DFT results

| Formula | Space group | Case | Theory | Remark | Result |
|---|---|---|---|---|---|
| gas-phase dissociative ionization e⁻ + Pt(CO)3(py) → Pt(CO)3 + pyridine⁺ + 2 e⁻ | - | py: pyridine | B2GP-PLYP-D3(BJ)//ωB97X-D3(BJ) | not checked against measurements | thermochemical threshold energy at 0 K 9.58 eV |
| Ta2AlC | P6_3/mmc, no. 194 | potassium diffusion by exchange with a vacancy, substitutional on the Al site, paired with V_Al | optB86b-vdW on r2SCAN geometries | the same calculation in r2SCAN missed its lab check | activation energy of diffusion at a fixed vacancy concentration 0.52 eV |
| the reactant complex of the gas-phase insertion SiH3N(CH3)2 + SiHCl → CH3N(CH3)SiH2SiH2Cl | - | singlet | ωB97M-V//ωB97X-D3(BJ) | not checked against measurements | enthalpy at 298 K relative to the separated reactants -109.1 kJ/mol |
| amorphous Ga-Zn oxide (Ga:Zn = 1:2) | - | O atom (bonded to 4 Zn; 3.96 Å from the defect) at an O vacancy (charge +2; the missing O was bonded to 1 Ga and 2 Zn; nearest metals Zn at 2.1 Å, Zn at 2.1 Å, Ga at 2.5 Å, Zn at 2.9 Å and Zn at 3.3 Å) | HSE06 on r2SCAN geometries | such values missed their lab check; a learned potential made the glass; includes a lasting rearrangement of the glass | quadrupole coupling C_Q of ¹⁷O -2.62 MHz |